{"compound": "a-InGaZnO4 obtained at a quenching rate of 270 K ps⁻¹", "system": "Zn atom (bonded to 4 O; to 5 O without the defect; 3.60 Å from the defect) at an O vacancy (charge +2; the missing O was bonded to 1 Ga and 2 Zn; nearest metals Zn at 2.2 Å, Zn at 2.4 Å, Ga at 2.5 Å, Ga at 2.7 Å and Ga at 2.7 Å)", "method": "HSE06 on r2SCAN geometries", "remark": "such values missed their lab check; a learned potential made the glass; includes a lasting rearrangement of the glass", "quadrupole coupling C_Q of ⁶⁷Zn [MHz]": -15.8}